Simulation summary

Formula; System; Theory; Result
(110) surface of copper, initially bare, with 1.4 nitrogen atoms added per square nanometer; recoil ejection of N from the surface, kick along the outward normal to the N atom, which has 5 N-Cu bonds to the surface and is outermost, 0.72 nm² cell at 0 K, one trajectory after a recoil of 4.789 eV; r²SCAN molecular dynamics; "kinetic energy of the N along the normal (at 6.83 fs) 3.93 eV; kinetic energy of the N along the normal (at 14.98 fs) 2.21 eV; kinetic energy of the N along the normal (at 26.64 fs) 0.98 eV; kinetic energy of the N along the normal (at 40.11 fs) 0.55 eV; kinetic energy of the N along the normal (at 62.56 fs) 0.32 eV"
(100) surface of molybdenum, initially bare, with 15.2 nitrogen atoms added per square nanometer; recoil ejection of N from the surface, kick along the outward normal to the N atom, which has 3 N-Mo bonds to the surface and is outermost, 0.79 nm² cell at 0 K, one trajectory after a recoil of 8.299 eV; r²SCAN molecular dynamics; "kinetic energy of the N along the normal (at 5.23 fs) 6.44 eV; kinetic energy of the N along the normal (at 11.76 fs) 3.17 eV; kinetic energy of the N along the normal (at 21.47 fs) 1.40 eV; kinetic energy of the N along the normal (at 32.94 fs) 0.78 eV; kinetic energy of the N along the normal (at 52.46 fs) 0.45 eV"